Simulation summary

## monoclinic HfO2 (P21/c), C on O's site next to Si on Hf's site, on the O site with 4 Hf neighbours at a mean 2.20 Å, net spin 1 μB at charge -1 and 0 μB at charge -2
r2SCAN meta-GGA results
remark: one charge is never the lowest (negative U)
mass-weighted displacement ΔQ between the charge states (-1/-2): 2.53 amu^½ Å
largest displacement of an atom between the charge states (-1/-2): 0.12 Å

## zinc-blende carborundum, Au_Si, net spin 3 μB at charge 0 and 2 μB at charge -1
HSE06 hybrid DFT results
remark: the spin is unsure
mass-weighted displacement ΔQ between the charge states (0/-1): 1.04 amu^½ Å
largest displacement of an atom between the charge states (0/-1): 0.06 Å

## diamond cubic elemental silicon (Fd-3m), (N_i–C_i) defect complex, net spin 1 μB at charge 0 and 0 μB at charge -1
DD-r2SCAN results
mass-weighted displacement ΔQ between the charge states (0/-1): 0.73 amu^½ Å
largest displacement of an atom between the charge states (0/-1): 0.05 Å